Simulation summary

formula  symmetry  theory  remark  energy relative to the composition-weighted average of GaAlBP3 and GaAlBSb3 in their Imm2 forms [meV per atom]
Ga2Al2B2Sb5P  C2  DFT-LDA  -  48.99
Ga2Al2B2Sb3P3  C2  DFT-LDA  doubtful: it includes the strain energy of another functional's geometry  42.42